We ran PBEsol on Al2Zn2FeMn3 (#69) and found that its longitudinal wave speed c_L in a polycrystal is 6.061 km/s, its polycrystalline transverse sound velocity is 3.418 km/s and its Debye temperature from elastic constants is 487.0 K.